DFT results

## a stack of amorphous HfO2 between Pt(111) electrodes, interface 1
DFT-r2SCAN results
remark: one small model of the interface
density per area of Pt–Hf bonds joining the electrode to the oxide: 7.9 per nm²
avg. Pt-Hf bond length, electrode-to-dielectric bonds: 3.04 Å
density per area of Pt–O bonds joining the electrode to the oxide: 5.9 per nm²
avg. Pt-O bond length, electrode-to-dielectric bonds: 2.11 Å